## KCuZrTe3 (potassium copper zirconium telluride) (Cmcm, #63)
DFT (r2SCAN) results
bulk modulus: 28 GPa

## intermetallic MgCo2 (Fd-3m, #227)
DFT (r2SCAN) results
bulk modulus: 128 GPa